Simulation summary

Crystal; Symmetry; System; Method; Remark; Result
MnIrBr6; R-3; temperature: 300; r²SCAN; without scattering by electrons or spins; "lattice thermal conductivity in its best direction at 300 K by the Boltzmann equation in r2SCAN 1.62 W/(m K); mean lattice thermal conductivity with one isotope of each element at 300 K by the Boltzmann equation in r2SCAN 1.38 W/(m K); lattice thermal conductivity along a at 300 K by the Boltzmann equation in r2SCAN 1.25 W/(m K); lattice thermal conductivity along b at 300 K by the Boltzmann equation in r2SCAN 1.25 W/(m K); lattice thermal conductivity along c at 300 K by the Boltzmann equation in r2SCAN 1.62 W/(m K)"
WTeS; P-3m1; -; r²SCAN's bands fitted to HSE06's (with spin-orbit coupling); -; band gap of the bands used, in HSE06 with spin-orbit coupling 0.71 eV